Computed values

1. AgTlSiP2 in C2/m, #12: r2SCAN net spin moment 0.00 μB per atom
2. ordered K0.5Na0.5SbSe2 in P2/c, #13: r²SCAN+rVV10 net spin moment 0.00 μB per atom
3. WReB4 in P-6m2, #187: r2SCAN net spin moment 0.00 μB per atom
4. Ba2MgMoO6 in Fm-3m, #225: r²SCAN+U net spin moment 0.00 μB per atom
5. PdGe2O6 in Pbcn: HSE06 net spin moment 0.00 μB per atom
6. Na3Ni2Al3Si14 in R-3m, #166: HSE06 net spin moment 0.00 μB per atom
7. ordered CsRb1.5K0.5TaO4 in R3, #146: r2SCAN net spin moment 0.00 μB per atom
8. Sr3Cu4O8 in Ibam, #72: r²SCAN+U net spin moment 0.00 μB per atom
9. LiSr4Mg7ON7 in P3m1, #156: r2SCAN net spin moment 0.00 μB per atom
10. YZrTaO6 in P312, #149: PBE0 net spin moment 0.00 μB per atom
11. Pt2Hg in P-3m1, #164: optB86b-vdW net spin moment 0.00 μB per atom
12. IrPTe in P213, #198: HSE06 net spin moment 0.00 μB per atom
13. SnAs2 in Pbam, #55: HSE06 net spin moment 0.00 μB per atom
14. MgMn(CO3)2 in R-3, #148: r²SCAN+U net spin moment 0.00 μB per atom
15. Li2UP2 in P-3m1, #164: r²SCAN+rVV10 (remark: the magnetic order is undecided) net spin moment 0.40 μB per atom
16. ordered WTe0.5Se0.5S in Pm, #6: r²SCAN+rVV10 net spin moment 0.00 μB per atom
17. Sr2HfNbO6 in C2/m, #12: r2SCAN (remark: the magnetic order is undecided) net spin moment 0.00 μB per atom
18. Ni2BeZn in P4/mmm, #123: r2SCAN net spin moment 0.00 μB per atom
19. Li3BaYMg2Sb4 in P21/m, #11: r2SCAN net spin moment 0.00 μB per atom
20. Co2PtAl3 in P-3m1, #164: r2SCAN (remark: the magnetic order is undecided) net spin moment 0.00 μB per atom
21. RaSr2PbTe4 in Cmmm, #65: r²SCAN+rVV10 net spin moment 0.00 μB per atom
22. CaNi4O8 in R-3m: r²SCAN+U net spin moment 0.00 μB per atom
23. InSi2P in Cmcm, #63: r²SCAN+rVV10 net spin moment 0.00 μB per atom
24. Chevrel-phase LaMo6S8: r2SCAN net spin moment 0.00 μB per atom